Computed values

When a Ta atom (bonded to 5 N at 2.13 to 2.26 Å; in the electrode's outer plane) in a stack of amorphous HfO<sub>2</sub> layer between (001)-oriented TaN electrodes is calculated with r2SCAN ΔSCF (remark: atoms' shifts narrowly missed their lab check; one small model of the interface), the Ta 4f binding energy relative to gas-phase TaF<sub>5</sub> (solid referenced to the Fermi level, gas to the vacuum level) is -11.97 eV and the shift in Ta 4f binding energy from its average over the electrode's interior tantalum atoms is -0.21 eV.